Calculated properties

Task: estimate the HSE06+D3 result for CS2 (space group P42/mnm).
Answer: computed minimum direct band gap 4.076 eV, c11 2.16 GPa, c12 2.26 GPa, c13 3.41 GPa, c33 5.88 GPa and c44 1.15 GPa

Q: What does r2SCAN+rVV10 give for Hf4ZrS8Te2 (space group P3m1)?
A: The lowest optical phonon frequency at Γ (imaginary shown as negative) is 12.65 cm^-1.